compound  system  method  remark  result
Si(100)-(2×1), with one H on each dimer atom  reaction Si-H* + SiCl4 → Si-SiCl3* + HCl, 1.18 nm² cell, gas at 10 Pa  transition-state theory on r2SCAN+rVV10  this method missed its lab check on sticking probabilities; an upper limit; other bonds change too; with estimated vibrations  lg(r_net / s⁻¹) per site, competing pathways excluded, T = 150 °C -20.4; lg(r_net / s⁻¹) per site, competing pathways excluded, T = 250 °C -16.5; lg(r_net / s⁻¹) per site, competing pathways excluded, T = 350 °C -13.7; lg(r_net / s⁻¹) per site, competing pathways excluded, T = 450 °C -11.8
the gas-phase ligand exchange Cu(dmap)2 + BH3 → CuH(dmap) + BH2OCH(CH2N(CH3)2)(CH3)  dmap: 1-dimethylamino-2-propoxide  ωB97M-V//ωB97X-D3(BJ)  not checked against measurements  H(products) − H(reactants) at 298 K -53.2 kJ/mol; molar Gibbs energy change on reaction at 100 °C and a pressure of 1 bar -66.7 kJ/mol; molar Gibbs energy change on reaction at 200 °C and a pressure of 1 bar -70.6 kJ/mol; molar Gibbs energy change on reaction at 300 °C and a pressure of 1 bar -74.5 kJ/mol; molar Gibbs energy change on reaction at 400 °C and a pressure of 1 bar -78.3 kJ/mol
pristine (0001) facet of β-phase Si3N4  Al atom (bonded to 3 N of the surface) of reacted AlCl3 (split into Al (on N) and 3 × Cl (on Si)), adsorbate coverage of 0.67 per nm²  r2SCAN+rVV10  the surface is metastable, as it has a lower form; other products may be lower  Al–N bond length to the surface 1.91 Å; height h above the top non-H atom of the adsorbate-free slab 0.0 Å
the aqueous oxidation of the Si-H bond of Si(GeH3)2(OH)-H (a cluster model of SiGe) by peracetic acid  3 further explicit waters, etchant at 1 mol/L, multistep oxidation  ωB97M-V/C-PCM//B3LYP-D4  this method missed its lab check; the change with temperature is unreliable  log10 of the reaction rate per bond in 1/s from the Eyring equation at 80 °C with 1 M etchant -5.6
CCH2CH2CCCHCHC* → CCH2CH2C* + CCHCHC* on Ir(111)  -  r2SCAN+rVV10//rev-vdW-DF2  not checked against measurements  surface reaction energy ΔE, each adsorbate in its own cell -0.51 eV
TaF + NH2 dissociation channel of the isolated TaF(NH2) molecule  -  ωB97M-V//ωB97X-D3(BJ)  not checked against measurements; a ground state's spin is unsure  bond dissociation energy (BDE) at 0 K 4.49 eV
an interstitial O2 molecule in amorphous Ga-Zn oxide (Ga:Zn = 1:2)  at a site beside a void where it rests at charge 0 as a triplet O2 molecule, with O bonded to no metal, and O bonded to no metal  HSE06 (relaxed in HSE06)  a learned potential made the glass; not checked against measurements, and a related check on crystals missed; one site in one model; includes a lasting rearrangement of the glass  (0/2-) transition level below the conduction band 0.69 eV; (-/2-) double acceptor level below the conduction band 0.75 eV
Si30C10O55H30 model of organosilicate glass (SiCOH) with a methyl-to-silicon ratio of 1:3  reaction Si-CH3 + HCl → Si-Cl + CH4 of one molecule with one Si-CH3 bond, for one representative 1.83 Å Si–C bond, attacked Si coordinated by 3 O and 1 C, leaving C by 3 H and 1 Si, at 109°, 111° and 112° to the breaking bond  r2SCAN+rVV10  not checked against measurements; the glass is a bond-switching model  energy of the molecular precursor state relative to the gas-phase molecule plus the empty glass -0.25 eV
Ti-on-Ni substitutional defect at a CsCl-type NiAl Σ5 (310)[001] symmetric tilt CSL boundary  number of solute atoms per unit GB area = 3.86 nm⁻²  PBEsol + Landauer transport  the same calculation in r2SCAN missed its lab check on pure metals' clean boundaries; may not be converged  added area-specific resistance vs. the undoped boundary 0.546 fΩ m²; specific resistance 1.10 fΩ m²; mean electron reflection probability 52.6 %; Landauer conductance divided by cross-sectional area 0.4772 ×10¹⁵ S/m²
erbium-doped wurtzite GaN (50% of cation sites)  zero pressure, one Ga24Er24N48 SQS, single-domain state  r²SCAN  the same calculation in r2SCAN+rVV10 missed its lab check; uncertain, as one strain is very soft  piezoelectric strain coefficient d33 32.7 pm/V; piezoelectric strain coefficient d31 -13.5 pm/V; piezoelectric strain coefficient d15 -2.9 pm/V
gaseous Ir(C5Me5)(C2H4)  name: (ethylene)(pentamethylcyclopentadienyl)iridium  ωB97M-V without VV10//ωB97X-D3(BJ)  -  dipole moment 2.75 D
Al(CH2CHCH2)I2 adsorbed on Al/Ir-terminated IrAl(110)  -  RPBE//rev-vdW-DF2  the same calculation in rev-vdW-DF2 missed its lab check on binding energies  Gibbs adsorption energy within the harmonic approximation at 200 °C and 10 Pa -0.38 eV; Gibbs adsorption energy within the harmonic approximation at 300 °C and 10 Pa -0.06 eV; Gibbs adsorption energy within the harmonic approximation at 400 °C and 10 Pa 0.25 eV
a-In-Ga-Zn-O (In:Ga:Zn = 1:3:6) containing an H_i defect  mean across sites  r2SCAN + transition-state theory  a learned potential made the glass; not checked against measurements  base-10 logarithm of the transition-state-theory rate (per second) of the lowest-barrier proton migration step to another O, q = +1, 100 °C 5.1; base-10 logarithm of the transition-state-theory rate (per second) of the lowest-barrier proton migration step to another O, q = +1, 250 °C 7.4; base-10 logarithm of the transition-state-theory rate (per second) of the lowest-barrier proton migration step to another O, q = +1, 400 °C 8.7
bare Ru(0001) slab  RuO4 adsorbed on a full inhibitor layer of hexanethiol (bound by HexSH → C6H13S* + ½ H2; 5.7 per nm²), less one molecule per cell,, A = 1.57 nm² per cell  transition-state theory on rev-vdW-DF2//r2SCAN+rVV10  not checked against measurements; with estimated vibrations  Arrhenius activation energy for molecular desorption (250 °C) 3.61 eV; log10 of the first-order rate constant for molecular desorption in s⁻¹ at 150 °C -25.2; log10 of the first-order rate constant for molecular desorption in s⁻¹ at 250 °C -17.0; log10 of the first-order rate constant for molecular desorption in s⁻¹ at 350 °C -11.5
splitting of adsorbed Al(CH3CH(CH2)CH3)2Cl into surface-bound Al(CH3CH(CH2)CH3)2 and one chlorine adatom on the aluminum-terminated (110) face of Al3Ti  -  rev-vdW-DF2  this method puts whole depositions too far uphill  surface reaction energy ΔE, each adsorbate in its own cell 0.10 eV
amorphous InGaZnO4 (cooled at 270 K/ps)  O atom (bonded to 1 Ga and 2 Zn; to 2 Ga and 2 Zn without the defect; 3.20 Å from the defect) at interstitial H (charge -1; as H on metal; nearest metals Zn at 1.6 Å, Ga at 2.4 Å, Ga at 2.6 Å, Zn at 3.3 Å and Zn at 3.4 Å)  r²SCAN  not checked against measurements; a learned potential made the glass; usually not the lowest form at this charge; includes a lasting rearrangement of the glass; without the cell's charged background, about 0.2 eV higher per unit of positive charge; with the core hole its sign may differ  initial-state O 1s core-level shift (CLS) from the mean O binding energy in the defect-free film -0.28 eV; initial-state oxygen 1s core-electron binding energy minus that of the same atom without the defect -0.72 eV